First-principles data

1. ZnMoO4 (P2/c), (110) surface, 3.6 Å film: DFT (LDA) valence band maximum below the vacuum level 7.93 eV
2. MgZrTa2O8 (P2), neutral O vacancy (site 1 of 4), 24-atom cell, from the pure elements: MACE-MPA-0+D3(BJ) (machine-learned potential) ΔE$_{f}$ 6.59 eV
3. ScNi$_{3}$Ga$_{2}$ (#194): DFT (PBEsol) (remark: without LO-TO splitting) highest phonon wavenumber at q = 0 (without LO–TO splitting) 258 cm-1
4. (100) Mg$_{2}$ScZn surface (#139), t$_{film}$ = 9.0 Å: hybrid DFT (HSE06) work function φ 3.64 eV
5. ordered Cd$_{0.25}$Zn$_{0.75}$S$_{0.5}$Te$_{0.5}$ (#115): hybrid DFT (HSE06) computed largest eigenvalue gap in the neighborhood of the Fermi level 1.802 eV, computed HOMO-LUMO energy gap ΔE$_{HL}$ 1.802 eV
6. Hf$_{2}$CSn (#160): r2SCAN-L near-Fermi-level density of states (DOS, window half-width ≈ 0.2 eV) 0.345 states/eV per atom, ⟨v$_{F}$⟩ 6.449 10⁵ m/s
7. Cr2Co (I4/mmm): DFT (LDA) near-Fermi-level density of states (DOS, window half-width ≈ 0.4 eV) 1.015 states/eV per atom
8. (311) L12 trinickel silicide surface, t$_{film}$ = 5.2 Å: DFT (r2SCAN) work function φ 4.66 eV
9. Mg2HgSe2Te (Cmc21): DFT (PBEsol) harmonic mean of the directional hole effective masses 0.335 m_e, G$_{Hill}$ 13.38 GPa, Hill-averaged Young's modulus 36.47 GPa, isotropic Poisson ratio (VRH) 0.363, longitudinal wave velocity of the polycrystalline aggregate 3.495 km/s, polycrystalline shear wave velocity 1.619 km/s
10. (100) FePt$_{2}$Ni surface (#119), t$_{film}$ = 7.4 Å: HISS work function φ 4.77 eV
11. Sn2InSbSe5 (Cmc21): hybrid DFT (HSE06) computed E$_{gap}$ 1.22 eV
12. Hf$_{4}$AlP (#97), point defect $\mathrm{Ti_{Hf}}$, 1 out of 16: r2SCAN+SOC near-Fermi-level density of states (DOS, window half-width ≈ 0.4 eV) 0.439 states/eV per atom